Simulation summary

With r2SCAN ΔSCF on HSE06 geometries, we obtain for an O atom (bonded to 3 Al at 1.73 to 1.89 Å; 2.2 Å from the defect's centre; 3.0 Å into the amorphous Al2O3 from the interface at the Ga face (0001) of GaN) at an O vacancy (charge 0; 3.6 Å into the amorphous Al2O3 from the interface at the Ga face (0001) of GaN) in a stack of Al2O3/GaN(0001) (remark: atoms' shifts narrowly missed their lab check; one small model of the interface; the glass has partly ordered) a ΔBE(O 1s) vs. the interior mean of defect-free amorphous Al2O3 of -0.71 eV.

With LAK on r2SCAN geometries, we obtain for an O atom (bonded to 2 In and 1 Zn; 2.79 Å from the defect) at an O vacancy holding one H (charge +1; as H on metal; the missing O was bonded to 1 In and 3 Zn; nearest metals Zn at 2.0 Å, In at 2.1 Å, Zn at 2.4 Å, Zn at 2.5 Å and Zn at 3.4 Å) in amorphous multicomponent oxide with In, Ga and Zn cations in a mole ratio of 3:1:2 (remark: such values missed their lab check; a learned potential made the glass) a ¹⁷O quadrupolar coupling constant C_Q of 4.24 MHz.

Calculations on the reaction HF(g) → F(surface) + 1/2 H2(g) on aluminum (111) surface, bare before adsorption, with 7.3 × 10¹⁴ F atoms/cm² adsorbed (0.83 nm² surface cell) with RPBE//r2SCAN+rVV10 (remark: r2SCAN+rVV10 missed its lab check; a rebuilt layer, which a real surface needn't reach) yield an average reaction energy from zero to this coverage of -1.39 eV.

With RPBE//r2SCAN+rVV10, we obtain for the reaction O-H* + HfCl4 → O-HfCl3* + HCl (first ligand exchange) on GaN(0001), with OH on three in four of the top Ga atoms and H2O on the rest (1.05 nm² surface cell) (remark: r2SCAN+rVV10 missed its lab check on barriers; other bonds change too; the polar slab has an unscreened field) a surface reaction barrier from the adsorbed reactant, E_act of 0.91 eV, a ΔETS with reactants at infinite separation as reference of 0.78 eV and a ΔE‡_rev (adsorbed products) of 0.94 eV.

Calculations on a C atom (bonded to H, 2 C and Ru, and to Zr of the surface) of intact adsorbed Ru(EtCp)2 on ZrO2(-111) (monoclinic, clean surface) (areal coverage of 0.75 per square nanometer) with r2SCAN+rVV10 yield a d_C-H of 1.08 angstrom, a bonded C–C distance of 1.44 angstrom, a d_C-Ru of 2.15 angstrom, a bond length between adsorbate C and surface Zr of 2.80 angstrom and a Δz above the uppermost heavy atom of the adsorbate-free surface of 1.4 angstrom.

Calculations on CaIrIn4 (Pmma, no. 51) (r2SCAN-optimized geometry with lattice parameters b < c < a) with LAK + Boltzmann transport with a constant relaxation time (remark: the same calculation in r2SCAN missed its lab check on Hall coefficients for a constant mean free path) yield a normal Hall coefficient at 295 K (low field along a, negative for n-type conduction) of 9.72 ×10⁻¹⁰ m³/C, a low-field Hall coefficient R0 for H ∥ b at T = 295 K of 10.5 ×10⁻¹⁰ m³/C, a low-field ordinary RH (295 K, H ∥ c) of 8.04 ×10⁻¹⁰ m³/C and a direction-averaged initial slope dρ_H/dB of the ordinary Hall resistivity at 295 K (negative if electron-like) of 9.42 ×10⁻¹⁰ m³/C.

With r2SCAN-D4//ωB97X-D3(BJ), we obtain for the gas-phase dissociative electron attachment e⁻ + SiMe2(OSiMe3)2 → (CH3)3SiOSi(CH3)OSi(CH3)3⁻ + CH3 (parent molecule: octamethyltrisiloxane) (remark: not checked against measurements) an Eth (thermochemical, 0 K) of 2.68 eV.

Calculations on one excess Sb atom in organosilicate low-k dielectric (SiCOH) with 1/4 of bridges as CH2 (charge state 0, averaged over cells) with r2SCAN (remark: not checked against measurements; the glass is a bond-switching model; a lower path may be missing; an electronic state is unsure) yield an Em (10 Å, from lowest-energy site) of 2.05 eV.

With PBEsol ΔSCF on r2SCAN+rVV10 geometries, we obtain for a Si atom (in C3H9Si; bonded to 3 C, and to O of the surface) of the adsorbed product of the step O-H* + SiMe3(NMe2) → O-SiMe3* + HNMe2 on hydroxylated m-HfO2(001) slab with 7.6 bridge-bonded OH per nm² of surface (areal coverage of 0.95 per square nanometer) (remark: not checked against measurements; the product may have lower forms) a Si 2p3/2 core-level shift relative to Si bonded to N and 3 C in gas-phase SiMe3(NMe2) of -0.34 eV.

With rev-vdW-DF2, we obtain for gaseous Ru(C5F5)(C5H5) (C5F5 has SMILES Fc1c(F)c(F)[c-](F)c1F) (from the crystal with space group P21/m, 2 formula units per primitive cell, hypothetical packing copied from the Fe analogue) a μ of 2.52 D, a lowest harmonic frequency ω_min of 19 cm^-1 and an average Ru-C bond distance of 2.176 angstrom.

With r2SCAN + transition-state theory, we obtain for interstitial H in amorphous InGaZnO4 (cooled at 3 K/ps) (168-atom sample no. 2) (remark: a learned potential made the glass; the activation energy is too high, to judge by measurements) a common logarithm of the defect's diffusion coefficient in cm² s⁻¹, charge state +1, 100 °C of -18.0, a common logarithm of the defect's diffusion coefficient in cm² s⁻¹, charge state +1, 200 °C of -14.4, a common logarithm of the defect's diffusion coefficient in cm² s⁻¹, charge state +1, 300 °C of -12.0 and a common logarithm of the defect's diffusion coefficient in cm² s⁻¹, charge state +1, 400 °C of -10.4.

Calculations on interstitial C in wurtzite AlN (P63mc) (net spin 0 μB at charge +4 and 1 μB at charge +3) with HISS (remark: one charge is never the lowest (negative U); the same atoms are lower as another defect; an unsure charge correction; such barriers missed their lab check, and real ones can be far lower) yield an Eb (Marcus), electron capture, q = +4 of 2.05 eV, a classical hole-capture energy barrier from the crossing of the configuration-coordinate curves, initial charge +3 of 0.00 eV and a Marcus-theory energy barrier to hole capture, initial charge +3 of 0.01 eV.

With ωB97X-D3(BJ), we obtain for the reactant complex of the gas-phase ligand exchange Ru(C2H5)Cp(CO)2 + AlH3 → RuH(C2H5)(CO)2 + AlH2Cp (multiplicity = 1) a molar entropy at 298 K and 1 bar referenced to the isolated reactants of -156.0 J/(mol K), a length of the additional Ru-Al bond between the two reactants of 2.83 angstrom, a Ru-Al MBO (additional reactant–reactant bond) of 0.27 and a Hirshfeld partial charge summed over the first reactant's atoms of 0.35 e.

With r2SCAN+rVV10, we obtain for Sb_4 supported on CH3-passivated Si(111), every top-layer Si atom capped by a single CH3 (putative global minimum, unreacted with the surface) (remark: this method missed its lab check; may include a change of the surface itself) an energy to remove one atom from the cluster as an isolated adatom of 3.75 eV.

Calculations on the gas-phase dissociation CoCp(CO)(N2) → Co(CO)(N2) + Cp with r2SCAN-D4//ωB97X-D3(BJ) (remark: not checked against measurements; a ground state's spin is unsure) yield a D_0 of 3.27 eV.

Calculations on the gas-phase reaction Hf(CH3)2Cp2 + Si(NH2)4 → Hf(NHSi(NH2)3)(CH3)Cp2 + CH4 (second reactant: a molecular model of an amino group; surface modeled: silicon nitride) with PBE0-D3(BJ)//ωB97X-D3(BJ) (remark: not checked against measurements) yield a ΔH of reaction at 298 K of -114.5 kJ mol⁻¹.